| compound | system | theory | unit-cell volume per cation site [Å³] | c/a | average internal structural parameter u | in-plane film stress, averaged over the two in-plane directions (tensile > 0) [GPa] |
|---|---|---|---|---|---|---|
| magnesium- and tantalum-codoped wurtzite AlN, with 16.7% and 8.33% of cation sites occupied, respectively | (0001)-oriented film at +2% biaxial strain, single Al₃₆Mg₈Ta₄N₄₈ special quasirandom structure | r²SCAN+rVV10 | 22.49 | 1.522 | 0.3923 | 7.0 |